Computed values

AlP2Sc (P3m1) by PET-OMat-S (machine-learned potential) => cell volume per atom 23.5 Å³ per atom
AlO4ScZn (Imma) by MACE-MPA-0+D3(BJ) (machine-learned potential) => cell volume per atom 10.8 Å³ per atom
Ta4Nb4As3P5 (Pm) by PET-MAD-S 1.6 (machine-learned potential) => cell volume per atom 16.5 Å³ per atom
Mg4O7Zn3 (R3m), +1% isotropic strain within the (0001) plane by PET-OMat-S+D3(BJ) (machine-learned potential) => cell volume per atom 9.7 Å³ per atom
ordered Si0.5Ge2.5N4 (Pm), +1.6% isotropic strain within the (001) plane by PBEsol => cell volume per atom 12.4 Å³ per atom
BiNaS2 (R-3m) by PBE+D3(BJ) => cell volume per atom 23.2 Å³ per atom
ε-CoSi by PET-MAD-S 1.6 (machine-learned potential) => cell volume per atom 10.5 Å³ per atom
ordered InP0.6Sb0.4 (Cm) by PBEsol => cell volume per atom 28.8 Å³ per atom
MoS9W2 (Cmmm) by MACE-MPA-0 (machine-learned potential) => cell volume per atom 26.9 Å³ per atom
Mg3ZnO4 (P4/mmm), -4.5% uniaxial strain along [001] by LDA => cell volume per atom 9.0 Å³ per atom
As6B5In (Amm2) by LDA => cell volume per atom 19.1 Å³ per atom
Ni4O7Sr (C2/c) by PBE+U => cell volume per atom 14.3 Å³ per atom